Computed values

theta-Al<sub>2</sub>O<sub>3</sub>, +3.38% [100]/[010] shear strain; HSE06; theoretical energy gap 6.57 eV; vs lab value: unstrained Al2O3 (θ, C2/m): band gap 7.4 eV
CuFeSe<sub>3</sub> (space group R-3, No. 148); HSE06; theoretical energy gap 0.00 eV
zinc-blende CdS (space group F-43m); GW (G₀W₀@PBE); theoretical E<sub>g</sub>^dir 1.982 eV; vs lab value: band gap 2.4 eV (sphalerite)
FeMn<sub>2</sub>As (space group F-43m, No. 216); PBEsol; net magnetization 0.75 μ_B/atom
Pb<sub>3</sub>O<sub>4</sub> (space group Pbam, No. 55), uniaxial strain ε = +0.5% along [100]; PBEsol; directional harmonic mean hole mass ⟨1/m<sub>h</sub>*⟩⁻¹ 0.442 m_0; strain energy E<sub>s</sub> 0.073 meV per atom; uniaxial stress (+ tensile, − compressive) 0.281 GPa
L12 SnNi<sub>3</sub> (space group Pm-3m, No. 221), (001) plane strained biaxially by +1%; OFR2 (remark: doubtful: the average over energy may be far from the value at the Fermi level itself, and can even change the other way); density of states within about 0.2 eV of the Fermi energy 0.686 states/eV per atom
Sr<sub>2</sub>Ba<sub>2</sub>SiGe (space group P-4m2, No. 115); HSE12s; average volume per atom 40.5 Å³ per atom
C<sub>4</sub>H<sub>4</sub>TlI<sub>3</sub>N<sub>2</sub> (space group P-1, No. 2); HSEsol+SOC; theoretical energy gap 2.64 eV